With HSE12, we obtain for the (001) surface of LuSn2 (Cmcm) (4.3 Å film) a theoretical band-gap energy of 0.00 eV.